CCSD(T)//ωB97X-D3(BJ) predicts that dissociative ionization of gaseous SiHI2 into SiHI + I⁺ + 2 e⁻ by electron impact (remark: not checked against measurements) has a thermochemical reaction threshold ΔE(0 K) of 12.06 eV.
PBE0-D3(BJ)//ωB97X-D3(BJ) predicts that gas-phase negative ion formation via e⁻ + WO2I2 → WOI2 + O⁻ (remark: not checked against measurements) has a thermochemical reaction threshold ΔE(0 K) of 5.46 eV.